Al₇Au₄Ca₃ (space group C2/m, monoclinic) by r²SCAN => calculated energy band gap 0.0 eV
Cu₃GeO₄ (space group Cm, monoclinic) by r²SCAN => bulk modulus 99 GPa
In₃Zn₂Sc₃ (space group P6̄2m, hexagonal) by r²SCAN => bulk modulus 76 GPa
MnPt5Ga (space group P4/mmm) by r²SCAN => Mn magnetic moment 4.04 Bohr magnetons, Ga magnetic moment -0.04 Bohr magnetons
Sn₃AlCu₄La₂ (space group P4̄m2, tetragonal) by r²SCAN => interband part of Im ε(ω) at a photon energy of 3 eV 13, interband part of Im ε(ω) at a photon energy of 5 eV 9.0
Ga₃Mg₆Sr₂ (space group P6̄2m, hexagonal) by r²SCAN => electronic density of states at the Fermi level N(E_F) 0.57 per eV per atom
Sc₂YTe₄ (space group C2/m, monoclinic) by r2SCAN+rVV10 => plasma frequency 1.94 eV, root-mean-square Fermi velocity 2.92 ×10⁵ m/s, ρλ 41.4 ×10⁻¹⁶ Ω m², lowest plasma frequency ω_p 1.10 eV, ω_p,max 2.52 eV, product of resistivity and electron mean free path along the most favourable axis 28.0 ×10⁻¹⁶ Ω m²
RhMgLa (space group Pnma, orthorhombic) by r²SCAN => wavelength of the reflectance dip 700 nm, reflectance at the dip minimum 49 %
Al₃PdY₃Si₂ (space group P6̄2m, hexagonal) by r²SCAN => plasma frequency 3.08 eV, root-mean-square Fermi velocity 4.38 ×10⁵ m/s, ρλ 24.3 ×10⁻¹⁶ Ω m², lowest plasma frequency ω_p 2.71 eV, ω_p,max 3.26 eV, product of resistivity and electron mean free path along the most favourable axis 21.8 ×10⁻¹⁶ Ω m²
TiFe6Ge (space group P4/mmm) by r²SCAN => wavelength of the reflectance dip 550 nm, reflectance at the dip minimum 50 %
beta-Li3N (space group P63/mmc) by r2SCAN shifted to the HSE06 gap => refractive index for 589 nm light polarised normal to the c axis 2.18, refractive index along the c axis at 589 nm 2.36; vs measured: Li3N (P6/mmm): refractive index 2.12 (at 589 nm, only one index listed)
CsTlCdF6 (space group Imma) by r²SCAN => V_zz(Cd) -8.02 ×10²¹ V/m², EFG asymmetry (Cd) 0.47
GdYO₄H₂ (space group Pm, monoclinic) by r²SCAN => mean Bader atomic volume of gadolinium 14.5 Å^3, mean Bader atomic volume of yttrium 12.5 Å^3, mean Bader atomic volume of oxygen 14.6 Å^3, mean Bader atomic volume of hydrogen 2.6 Å^3
FrCuMgSe2 (space group Cmme) by r2SCAN+rVV10 => electron effective mass along the b axis 0.38 m_e, electron m* (∥ c) 0.38 m_e, electron effective mass along [100] 0.45 m_e
PtSmAs (space group P6₃/mmc, hexagonal) by r²SCAN => As 4p electron count per atom (filled states) 3.8, normalized first moment of the occupied As 4p projected density of states about E_F -3.84 eV
NiNb₄As (space group P4/mcc, tetragonal) by r²SCAN => mean Bader atomic volume of niobium 16.4 Å^3, mean Bader atomic volume of nickel 14.5 Å^3, mean Bader atomic volume of arsenic 17.8 Å^3
GaZnCuNi (space group P4mm, tetragonal) by r²SCAN => unscreened Drude plasma energy 7.60 eV, lowest plasmon frequency 14.58 eV, plasmonic quality factor −ε_1/ε_2 at 633 nm 0.59, solar absorptance at zero transmittance 31 %, daylight transmittance of a 10 nm film 42 %, spectral width of the indefinite-permittivity range 0.00 eV
C15H18N4O3 (space group P21) by r2SCAN+rVV10 shifted to the HSE06 gap => n (λ = 589 nm, E at 22° to a) 1.68, refractive index n_b at 589 nm 1.69, refractive index n for 589 nm light polarised at 27° to the c axis 1.88
RhCr₄V₅ (space group P4/mmm, tetragonal) by r²SCAN => d(log moment)/d(log volume) 5.69, hydrostatic bulk modulus 141 GPa
Hg₂KCl₅ (space group Cmcm, orthorhombic) by r2SCAN+rVV10 => shortest Hg–Cl bond length 2.51 Å, shortest K–Cl bond length 3.05 Å
SnLaOSe₂ (space group P4/nmm, tetragonal) by r2SCAN+rVV10 => Sn 5p electron count per atom (filled states) 1.5, normalized first moment of the occupied Sn 5p projected density of states about E_F -3.22 eV, O 2p electron count per atom (filled states) 4.7, normalized first moment of the occupied O 2p projected density of states about E_F -2.58 eV, Se 4p electron count per atom (filled states) 4.5, normalized first moment of the occupied Se 4p projected density of states about E_F -2.25 eV
AgGa11Sn (space group C2/m) by r²SCAN => electronic density of states at the Fermi level N(E_F) 0.36 per eV per atom
HgPb₄Cl₈ (space group C2/m, monoclinic) by r2SCAN+rVV10 => calculated min. direct gap (incl. SOC) 2.02 eV
PtCa₃P₂ (space group Pnma, orthorhombic) by r²SCAN => n-type DOS effective mass 1.2 m_e, effective conduction band density of states (300 K) 3.5e+19 cm^-3, energy separation to the next conduction band 0.00 eV, effective hole mass 0.50 m_e, valence-band density-of-states effective mass 2.1 m_e, effective density of states for holes at room temperature 7.6e+19 cm^-3